Within r²SCAN+U, rubidium hexafluorozirconate (Fm-3m, cubic) is found to have a density of 3.65 g/cm³ and an energy above competing phases of 58 meV/atom.